DFT results

[r2SCAN] cubic CoAl2 in Fd-3m: cobalt 3d density of states at the Fermi energy per eV per cobalt atom = 0.93, aluminum 3p density of states at the Fermi energy per eV per aluminum atom = 0.23
[r2SCAN] LaNiIr in Imma: interband ε_2 at 0.5 eV = 47, interband ε_2 at 0.75 eV = 40, interband ε_2 at 1 eV = 43, interband ε_2 at 1.25 eV = 45, interband ε_2 at 1.5 eV = 46, interband ε_2 at 2 eV = 20
[r2SCAN] Zn3InGa3 in P63/mmc: average net Bader charge per Zn atom = -0.05 e, average net Bader charge per In atom = 0.25 e, average net Bader charge per Ga atom = -0.03 e
[r2SCAN] orthorhombic Zr2Co3Cu4 in Fmmm: d_NN(Co–Co) = 2.34 angstrom, d_NN(Cu–Cu) = 2.39 angstrom, minimum Zr–Cu interatomic distance = 2.76 angstrom
[r2SCAN] rhombohedral Hf2WMn3 in R-3m: G-modulus = 88.3 GPa, Young's modulus = 226 GPa, Poisson ratio = 0.28, mass density = 12.6 g/cc, bulk modulus = 171 GPa, universal anisotropic index = 0.15
[r2SCAN+rVV10] orthorhombic La3CoTe in Pnma: minimum La–Co interatomic distance = 2.28 angstrom, minimum La–Te interatomic distance = 3.35 angstrom
[r2SCAN+U] tetragonal Tl4V3F10 in I4/mmm: fluorine 2p occupation number per atom = 5.6, occupied F 2p band center relative to the valence band maximum = -6.01 eV
[r2SCAN+U+rVV10] NiHfCl6 in P-31c: nickel 3d occupation number per atom = 8.3, occupied Ni 3d band center relative to the valence band maximum = -2.83 eV, hafnium 5d occupation number per atom = 2.4, chlorine 3p occupation number per atom = 5.4, occupied Cl 3p band center relative to the valence band maximum = -1.71 eV
[r2SCAN] orthorhombic Sc5IrAu2 in Pbam: interband ε_2 at 3 eV = 11, interband ε_2 at 5 eV = 7.5
[r2SCAN] tetragonal Zr2Zn2In in P4/mbm: resistivity–mean free path product along the worst axis = 33.3 ×10⁻¹⁶ Ω m²
[r2SCAN] monoclinic Sc2NiPtSb2 in Pm: m*_h,b = 0.30 m0, m_h* normal to the bc plane = 0.38 m0, effective mass of holes in the c direction = 0.70 m0
[r2SCAN] tetragonal Mg5AlSn4 in P4/mmm: aluminum 3p occupation number per atom = 2.8, normalized first moment of the occupied Al 3p projected density of states about E_F = -2.84 eV, tin 5s occupation number per atom = 1.7, normalized first moment of the occupied Sn 5s projected density of states about E_F = -7.23 eV, tin 5p occupation number per atom = 3.3, normalized first moment of the occupied Sn 5p projected density of states about E_F = -3.17 eV